First-principles data

Crystal	Symmetry	Case	Theory	Remark	Highest zone-center phonon [cm-1]
B3PAsSb	P3m1	-2.25% biaxial strain in the (0001) plane	PET-MAD-S 1.6 (machine-learned potential)	without LO-TO splitting	815